Simulation summary

A surface Ti atom (bonded to 5 N, and to Al of the adsorbate; 0.2 Å below the adsorbate-free surface's top heavy atom) beside the adsorbed product of the step AlMe2(OiPr) → AlMe(OiPr)* + Me* on bare TiN(100) surface (areal coverage of 0.86 per square nanometer) was studied in PBEsol ΔSCF on r2SCAN+rVV10 geometries (remark: its lab check passed, but had no case like this; the program warned about the relaxation's electronic state; the product may have lower forms), where its Ti 2p3/2 binding energy shift relative to the substrate peak equals -0.36 eV. A freestanding 4.94 nm (110) film of W in Im-3m (at 300 K, for charge transport in the [001] direction in a slab of 22 atomic planes) was studied in PBEsol on rescaled r2SCAN geometries (remark: not checked against measurements), where its width-normalized ballistic conductance at ΔE_F = -0.2 eV equals 60.1 G₀/nm, its width-normalized ballistic conductance at ΔE_F = -0.1 eV equals 61.5 G₀/nm, its width-normalized ballistic conductance at ΔE_F = +0.1 eV equals 69.9 G₀/nm and its width-normalized ballistic conductance at ΔE_F = +0.2 eV equals 75.6 G₀/nm. Within r2SCAN+rVV10, the etch step *Zn + *OH + HF(g) + NH3(g) → *Zn-F + H2O(g) + NH3(g) (HF turning OH into H2O, with NH3 as the proton's relay, with its F going to Zn) on amorphous InGaZnO4 with an OH coverage of 6.9 nm⁻² (1.16 nm² surface cell) (remark: one patch of a glass that a learned potential made; the saddle covers only a later part of the step; the surface is metastable, as it has a lower form) is found to have a change in activation energy on including zero-point energy, with the barrier taken from the path's initial configuration of -0.08 eV and a zero-point energy correction to the transition-state energy, relative to the separated reactants of 0.15 eV. Within rev-vdW-DF2//r2SCAN+rVV10, the reaction 1/2 Cl2(g) → Cl(surface) on GaN(10-10) slab, initially bare, with Cl surface coverage of 12.2 atoms per square nanometre (0.99 nm² surface cell) (remark: not checked against measurements; a rebuilt layer, which a real surface needn't reach) is found to have a mean differential reaction energy over the range from zero to this coverage of -1.33 eV and a mean differential reaction energy over the coverage step from 8.1 per nm² to this coverage of -1.01 eV. Al in place of Ru at the Σ = 7 (321) symmetric tilt grain boundary (tilt axis [-111]) in CsCl-type RuAl (1.00 nm² per antisite atom) was studied in DFT (PBEsol) (remark: not checked against measurements), where its segregation energy at the most stable site, relative to a substitutional site in bulk RuAl (negative = favorable segregation) equals -0.52 eV. the reaction Cu(C2H5)* + H* → Cu* + C2H6* on Al/Cu-terminated η2-CuAl(001) (axes b < c < a) was studied in rev-vdW-DF2 (remark: this method missed its lab check; a lower minimum lies just before the saddle), where its activation barrier from reactants adsorbed at infinite separation equals 1.06 eV. Within r2SCAN meta-GGA, W on Sc's site in ScAl in Pm-3m is found to have a q_Bader(W) of -2.57 e, a W magnetic moment of 0 Bohr magnetons, a trace of the relaxation volume tensor of -6.7 Å^3, a minimum W-Al distance of 2.64 Å and a minimum W-Sc distance of 3.06 Å. An O atom (bonded to 4 In; 3.00 Å from the defect) at an O vacancy (charge 0; the missing O was bonded to 1 In and 2 Ga; nearest metals Ga at 1.7 Å, Ga at 1.8 Å, In at 2.6 Å, In at 3.2 Å and Zn at 3.5 Å) in amorphous mixed oxide of indium, gallium and zinc in the atomic proportions 2:3:1 was studied in LAK on r2SCAN geometries (remark: such values missed their lab check; a learned potential made the glass), where its ¹⁷O quadrupole coupling C_Q (eQV_zz/h) equals 1.40 MHz.